Computed values

Formula, Symmetry, Case, Method, CBM effective mass [m0]
tetragonal Li2TlICl2, I-42m, -, PBEsol, 0.46
monoclinic Li2MgZrSe4, P2/m, -, HSE06, 0.42
Li2AlGaSe4, Pc, -, MS1, 0.35
trigonal TeAsCl, P3m1, "free-standing 2D crystal, 1-layer-thick film", LDA, 0.15
Ag2BiSbO2S2, Imma, -, r2SCAN+D3(BJ), 0.30
orthorhombic MgP2, Pna2_1, -, r2SCAN, 0.50
monoclinic Li2BaSiSTe2Se, Cm, -, PBEsol, 0.37
monoclinic PdSiSe3, C2/m, -, r2SCAN+rVV10, 0.38